Calculated properties

substrate-free Hf$_{0.5}$Zr$_{0.5}$O$_2$ film 6 cation layers thick, cut parallel to the (100) plane of the monoclinic P21/c crystal, alternately stacked Hf and Zr planes, 2 F replacing one O at a coverage of 1 substitution(s) per 27 Å² cell on each face / r2SCAN+rVV10 (remark: not checked against measurements) / surface stress along the cell's 5.21 Å edge (positive if tensile): 0.92 N/m / surface stress perpendicular to the cell's 5.21 Å edge (positive if tensile): 0.08 N/m / magnitude of the shear surface stress along the cell's 5.21 Å edge: 0.10 N/m